First-principles data

HSE06 on r2SCAN geometries run on InGaZnO4 (amorphous), O atom (bonded to 1 In, 2 Ga and 1 Zn; 3.44 Å from the defect) at interstitial H (charge +1; as a hydroxyl; nearest metals Zn at 2.2 Å, Ga at 2.4 Å, In at 2.7 Å, Ga at 2.8 Å and In at 2.9 Å) (remark: such values missed their lab check; a learned potential made the glass) finished: nuclear quadrupole coupling constant C_Q of ¹⁷O = -2.58 MHz